orthorhombic VWMo₆ (Cmmm, no. 65)
functional: DFT (r2SCAN)
states at the Fermi level: 0.47 per eV per atom

Zr5Fe2 (C2/c)
functional: DFT (r2SCAN)
states at the Fermi level: 1.02 per eV per atom